Simulation summary

At the HSE06 on r2SCAN+rVV10 geometries level, a free-standing (-111) film of 2 cation layers cut from monoclinic (P21/c) HfO2 (with 4 H2O taken up on each face per 44 Å² cell) (remark: this method missed its lab check; some molecules are loosely bound and turn easily; sensitive to the arrangement of H; the k-mesh can miss a band edge) shows an ionisation energy (from the bulk band edge, mean of both faces) of 6.07 eV.

At the r2SCAN+rVV10 level, a slab model of the tetragonal ZrO₂ (001) surface (P42/nmc, free-standing, 4 cation layers) (indexing cell 3.6 Å × 3.6 Å × 5.2 Å, H₂O uptake of 2 per 26 Å² per side) (remark: not checked against measurements; the film left that phase as it relaxed, and what it became depends on the search; sensitive to the arrangement of H; the k-mesh can miss a band edge) shows an ionisation energy (mean of both faces) of 5.90 eV, an electron affinity (mean of both faces) of 1.29 eV and a computed band gap (counting any surface states) of 4.61 eV.

At the r2SCAN+rVV10 level, an m-Hf₀.₅Zr₀.₅O₂ (001) slab in vacuum (P21/c, 6 cation layers) (interleaved Hf and Zr atomic planes, adsorbate-free) (remark: not checked against measurements; the k-mesh can miss a band edge) shows an ionisation energy (face with the higher vacuum level) of 7.32 eV, an ionisation energy (face with the lower vacuum level) of 7.22 eV, an electron affinity (face with the higher vacuum level) of 3.45 eV, an electron affinity (face with the lower vacuum level) of 3.35 eV and a computed band gap (counting any surface states) of 3.87 eV.